First-principles data

| crystal | system | method | remark | log10 of the site-normalised net rate (s⁻¹) at 150 °C, parallel reactions not considered | log10 of the site-normalised net rate (s⁻¹) at 250 °C, parallel reactions not considered | log10 of the site-normalised net rate (s⁻¹) at 350 °C, parallel reactions not considered | log10 of the site-normalised net rate (s⁻¹) at 450 °C, parallel reactions not considered |
|---|---|---|---|---|---|---|---|
| amorphous SiO2 with 4.1 OH per nm² | reaction O-H* + InMe3 → O-InMe2* + CH4 (InMe3 = trimethylindium), 1.45 nm² cell, gas at 10 Pa | transition-state theory on r²SCAN+rVV10 | this method missed its lab check on sticking probabilities; one patch of a glass that a learned potential made; the slab has a lower form | 4.3 | 4.2 | 3.8 | 3.3 |
| Ru(0001) with a (2×2) overlayer of 0.25 ML O in hcp hollow sites | reaction H2 → H* + H* (with one H going to the surface's O), 1.01 nm² cell, gas at 10 Pa | transition-state theory on rev-vdW-DF2//r²SCAN+rVV10 | r2SCAN+rVV10 missed its lab check on barriers; the product can fall back, so it assumes a further step that takes 1 s; with estimated vibrations | -6.9 | -7.6 | -8.1 | -8.5 |
| amorphous Si3N4 with 4.3 NH2 and 4.3 NH per nm², carrying the product of N-H* + Ru(C6H6)(chd) → N-Ru(C6H6)(chd·H)* | reaction Ru(C6H6)(chd·H)* + H2 → RuH(C6H6)(chd·H)* + H* (with that H on an atom that held the fragment), 1.16 nm² cell, gas at 10 Pa | transition-state theory on r²SCAN+rVV10 | not checked against measurements; a lower path may exist; its edge-sharing tetrahedra may be unusually reactive; one patch of a glass that a learned potential made; the precursor's own reaction is doubtful; the product can fall back, so it assumes a further step that takes 1 s; the slab has a lower form; with estimated vibrations | -5.3 | -6.4 | -7.1 | -7.6 |
| amorphous Al2O3 with 7.2 OH per nm² | reaction PCl3 → PCl2(HO)* + Cl* (in which its P-Cl bond parts, with what it took from the surface in brackets), 1.11 nm² cell, gas at 10 Pa | transition-state theory on optB88-vdW//r²SCAN+rVV10 | r2SCAN+rVV10 missed its lab check on sticking probabilities; a product has no bond to the surface, and might desorb; includes a surface proton's move; no saddle was found; one patch of a glass that a learned potential made; the product can fall back, so it assumes a further step that takes 1 s; the slab has a lower form | 3.1 | 0.1 | -2.0 | -3.4 |